Within PET-MAD-S 1.6 (machine-learned potential), V_Mg[0] (next to 10 Mg and 2 Sb) in Mg14AgSb (P-6m2) (pure-element reservoirs, 32-atom supercell) is found to have a defect formation energy of 0.63 eV. V_Ta[0] in TaWSi4 (Cmmm) (pure-element reservoirs, 36-atom supercell) was studied in r²SCAN, where its defect formation energy equals 4.07 eV. Within PET-OMat-S (machine-learned potential), V_Mo[0] (site 2 of 3) in TiMo3CN3 (P3m1) (pure-element reservoirs, 32-atom supercell) is found to have a defect formation energy of 3.84 eV. Within SCAN, a neutral N vacancy (site 2 of 2) in BN (P-6m2) (48-atom cell, B-rich) (remark: doubtful: it includes the strain energy of another functional's geometry) is found to have a defect formation energy of 5.59 eV. Within WC, V_In[0] in InAlS3 (R-3) (pure-element reservoirs, 30-atom supercell) (remark: doubtful: it includes the strain energy of another functional's geometry) is found to have a defect formation energy of 5.07 eV. V_Na[0] in Na2Ti2Sb2O (I4/mmm) (pure-element reservoirs, 35-atom supercell) was studied in PET-OMAD-S (machine-learned potential), where its defect formation energy equals 0.84 eV. Cu_i[0] in monoclinic lanthanum tantalate (pure-element reservoirs, 24-atom supercell) was studied in GGA-PBE, where its defect formation energy equals 3.50 eV. Within DFT-LDA, As_i[0] in In6PAs3Sb2 (P3m1) (pure-element reservoirs, 36-atom supercell) (remark: doubtful: it includes the strain energy of another functional's geometry) is found to have a defect formation energy of -0.37 eV. Ga_In[0] (site 2 of 4) in In4Al3GaSe12 (R3) (pure-element reservoirs, 40-atom supercell) was studied in r²SCAN+rVV10 (remark: doubtful: it includes the strain energy of another functional's geometry), where its defect formation energy equals 0.56 eV. V_O[0] (site 1 of 4) in Bi2ZrWO8 (C2) (pure-element reservoirs, 24-atom supercell) was studied in GGA-PBEsol (remark: doubtful), where its defect formation energy equals 4.52 eV. O_i[0] in GeSb2Te4 (GST124) (R3m) (pure-element reservoirs, 28-atom supercell) was studied in rev-vdW-DF2, where its defect formation energy equals -1.03 eV. Within PET-OMAD-S (machine-learned potential), V_Sn[0] in NbSnSe4 (P-3m1) (pure-element reservoirs, 24-atom supercell) (remark: doubtful: it includes the strain energy of another functional's geometry) is found to have a defect formation energy of 4.00 eV. Within GGA-PBEsol, Ge_Si[0] (site 2 of 2) in GeSi3O8 (Immm) (pure-element reservoirs, 36-atom supercell) (remark: doubtful: it includes the strain energy of another functional's geometry) is found to have a defect formation energy of 2.97 eV. Within GGA-PBEsol, V_Ge[0] (next to 2 Ge, 1 Si and 1 Sn) in Sn3Ge4Si3 (P1) (pure-element reservoirs, 30-atom supercell) (remark: doubtful: a label or description may not fit the structure that was computed) is found to have a defect formation energy of 1.62 eV. Within optB88-vdW, Te_In[0] in AgInTe2 (silver indium telluride) (R-3m) (pure-element reservoirs, 28-atom supercell) (remark: doubtful: it includes the strain energy of another functional's geometry) is found to have a defect formation energy of 0.78 eV. Si_C[0] (next to 3 Hf and 1 Si) in HfSiC2 (R3m) (pure-element reservoirs, 28-atom supercell) was studied in DFT-LDA (remark: doubtful: it includes the strain energy of another functional's geometry), where its defect formation energy equals 1.47 eV. A neutral K vacancy in K2RuMoO6 (P4/mmm) (30-atom cell, from the pure elements) was studied in r²SCAN, where its defect formation energy equals 3.45 eV. Within GGA-PBEsol, N_i[0] in Sc3AlN4 (I4/mmm) (pure-element reservoirs, 32-atom supercell) (remark: doubtful: it includes the strain energy of another functional's geometry) is found to have a defect formation energy of 2.25 eV. Within GGA-PBEsol, F_i[0] in 2H-aluminum phosphide (in the aluminum-rich limit, using a cell of 36 atoms) is found to have a defect formation energy of -2.02 eV. Within GGA-PBEsol, V_As[0] (site 2 of 5) in Ga3Al3As5Sb (P3m1) (pure-element reservoirs, 36-atom supercell) (remark: doubtful: it includes the strain energy of another functional's geometry) is found to have a defect formation energy of 4.01 eV. Within DFT-LDA, Rh_Li[0] in Li2RhPtGa4 (R-3m) (pure-element reservoirs, 32-atom supercell) (remark: doubtful: it includes the strain energy of another functional's geometry) is found to have a defect formation energy of -0.08 eV. Se_W[0] in a sheet of WSe2 (tungsten diselenide) (in the tungsten-rich limit, using a cell of 36 atoms) was studied in PW91 (remark: doubtful: it includes the strain energy of another functional's geometry), where its defect formation energy equals 5.97 eV. Within r²SCAN, a neutral Al-on-Cu antisite (next to 7 Al and 5 Cu) in Cu3Al4 (C2/m) (35-atom cell, Al-rich) (remark: doubtful: it includes the strain energy of another functional's geometry) is found to have a defect formation energy of 0.19 eV. Within r²SCAN, B_i[0] in Ru (ruthenium) (Fm-3m) (pure-element reservoirs, 36-atom supercell) is found to have a defect formation energy of -0.29 eV. Se_Te[0] in In2TeSe (R3m) (pure-element reservoirs, 28-atom supercell) was studied in PBE+D3(BJ), where its defect formation energy equals -0.47 eV. S_Sb[0] (next to 2 S and 4 Te) in Sb4S3Te3 (P1) (pure-element reservoirs, 40-atom supercell) was studied in PBE+D3(BJ), where its defect formation energy equals 1.09 eV. Within optB88-vdW, P_i[0] in AlBNP (R3m) (pure-element reservoirs, 28-atom supercell) (remark: doubtful: it includes the strain energy of another functional's geometry) is found to have a defect formation energy of 6.63 eV. Within r²SCAN, V_Ti[0] (site 1 of 3) in Ti5NbRu6 (I4/mmm) (pure-element reservoirs, 24-atom supercell) is found to have a defect formation energy of 3.61 eV. V_As[0] (next to 2 Al, 1 Ga and 1 In) in InGaAl4As6 (P2) (pure-element reservoirs, 24-atom supercell) was studied in GGA-PBEsol (remark: doubtful), where its defect formation energy equals 3.06 eV. V_Ir[0] in RuIrCo (P3m1) (pure-element reservoirs, 27-atom supercell) was studied in SevenNet-l3i5 (machine-learned potential), where its defect formation energy equals 1.89 eV. Within PBEsol+D3, H_i[0] in Al2AsSb (R3m) (pure-element reservoirs, 28-atom supercell) (remark: doubtful: it includes the strain energy of another functional's geometry) is found to have a defect formation energy of 1.09 eV. Within r²SCAN+D3(BJ), Si_C[0] in Si2CGe (Pmn2_1) (pure-element reservoirs, 32-atom supercell) (remark: doubtful: it includes the strain energy of another functional's geometry) is found to have a defect formation energy of 0.08 eV.